DFT results

crystal; space group; method; mean interband ε2 from 800 to 2500 nm
Ir₃Zn; I4/mmm, tetragonal; r²SCAN; 56
Ba₂GaSi; Amm2, orthorhombic; r²SCAN; 12
ScTi3Sb2; I4mm; r²SCAN; 35
Y₂Pd₃AlGe₄; P4̄m2, tetragonal; r²SCAN; 30
Sr₂MgAg₆; P3̄m1, trigonal; r²SCAN; 39
Y₂CoGe; Amm2, orthorhombic; r²SCAN; 25
LaYGa₆; P4/mmm, tetragonal; r²SCAN; 40
Sc₃Zn₂Al₂; C2/m, monoclinic; r²SCAN; 36
LaScZn₁₀; Pmmm, orthorhombic; r²SCAN; 33
ordered ScGa₁.₅Al₁.₅; Pmmm, orthorhombic; r²SCAN; 16
SrAu₄Al; Cmcm, orthorhombic; r²SCAN; 57
MnAu; P4/mmm, tetragonal; r²SCAN; 31
Ba₂CaPt₄Bi₃; P4̄m2, tetragonal; r2SCAN+rVV10; 25
Sr₂PdCu₃Sb₄; P4̄m2, tetragonal; r²SCAN; 29
ScTaIr₆; P4/mmm, tetragonal; r²SCAN; 35
Ni₂ZnAl; P4/mmm, tetragonal; r²SCAN; 12